Crystal; System; Method; Remark; Result
wurtzite GaN with Lu on 16.7% of the cation sites; (0001) film at +1% biaxial strain, one quasi-random Ga40Lu8N48 cell; r2SCAN+rVV10; the same calculation in HSE06 missed its lab check; computed electronic band gap (counting any defect levels) 2.26 eV
Pca2₁ Hf0.5Zr0.5O2 with 3.12% Pb on cation sites, compensated by vacancies on 1.56% of O sites; fully relaxed, single Zr16Hf15PbO63 SQS; HSE06; not checked against measurements; computed electronic band gap (counting any defect levels) 4.28 eV
La-doped layered hexagonal Ga0.75Sc0.25N (12.5% of cation sites, layers held flat); fully relaxed, single Ga30Sc12La6N48 SQS; r2SCAN+rVV10; the same calculation in HSE06 missed its lab check; computed electronic band gap (counting any defect levels) 1.63 eV
perovskite-type SrTiO3 in which barium replaces 3 of the strontium atoms in 8 formula units; one special quasirandom structure, stress-free, monoclinic Cm; DD-PBE0 on r2SCAN+rVV10 geometries; not checked against measurements; computed electronic band gap 3.52 eV
rutile-type TiO2 with 1 Ge substituted for Ti per 8 formula units; P-1 structure, constrained to the RuO2 lattice in the (101) film plane; HSE06 on r2SCAN+rVV10 geometries; not checked against measurements; computed electronic band gap 3.50 eV
polar orthorhombic (Pca21) HfO2 with La on 6.25% of the cation sites, Al on 6.25% of the cation sites and compensating vacancies on 3.12% of the O sites; stress-free, one quasi-random Hf28La2Al2O62 cell; r²SCAN; "not checked against measurements; the polar phase is strongly distorted"; computed electronic band gap (counting any defect levels) 4.23 eV
magnesium and titanium co-doped zinc blende AlN, 12.5 at.% Mg and 12.5 at.% Ti on the cation sublattice; fully relaxed, single Al36Mg6Ti6N48 SQS; PBEsol; the same calculation in HSE06 missed its lab check; computed electronic band gap (counting any defect levels) 1.86 eV
layered hexagonal (held flat) GaN with B on 16.7% of the cation sites; clamped to the wurtzite phase's (0001) plane at +1% biaxial strain, one quasi-random Ga40B8N48 cell; HSE06 on r2SCAN+rVV10 geometries; this method missed its lab check; computed electronic band gap (counting any defect levels) 3.04 eV
monoclinic polymorph of ZrO2 (space group P21/c); film constrained in plane to the (001) net of the polar phase, biaxially strained by +3%, in its own energetically favored orientation; r2SCAN+rVV10; not checked against measurements; computed electronic band gap 4.17 eV
4-layer stack of H-MoTe2 in AbA BcB CaC AbA stacking; site order: bottom to top, uppercase = anion; HSE06 on r2SCAN+rVV10 geometries; not checked against measurements; computed electronic band gap 1.34 eV
antiparallel bilayer of Bi2Se3 on InSe in AbbA BaCbA stacking; anion positions in capital letters, lowest plane first, strained to remove the lattice mismatch; HSE06 on r2SCAN+rVV10 geometries; not checked against measurements; computed electronic band gap 1.30 eV
Al0.75Sc0.25N (wurtzite), Ge content 12.5% of cation sites, compensating cation vacancies 4.17% of cation sites; fully relaxed, single Al28Sc12Ge6N48 SQS; HSE06; this method missed its lab check; computed electronic band gap (counting any defect levels) 3.74 eV
polar orthorhombic (Pca21) HfO2; (001) film biaxially strained by +3%, P reversal in 32 f.u., lowest path found, path unconstrained; HSE06 on r2SCAN+rVV10 geometries; -; computed electronic band gap (at the transition state) 6.21 eV
wurtzite Al0.75Sc0.25N with Y on 8.33% of the cation sites; (0001) film at -3% biaxial strain, one quasi-random Al32Sc12Y4N48 cell; HSE06 on r2SCAN+rVV10 geometries; this method missed its lab check; computed electronic band gap (counting any defect levels) 4.60 eV
polar orthorhombic (Pca21) Hf0.5Zr0.5O2 with Gd on 12.5% of the cation sites and compensating vacancies on 3.12% of the O sites; stress-free, one quasi-random Hf14Zr14Gd4O62 cell; HSE06; "not checked against measurements; 4f levels left out"; computed electronic band gap (counting any defect levels) 5.32 eV
monolayer GeSe in the SnS structure; ε_zigzag = -2%, armchair axis fixed, relaxed from a polar configuration; PBEsol with spin-orbit coupling; not checked against measurements; computed electronic band gap 0.54 eV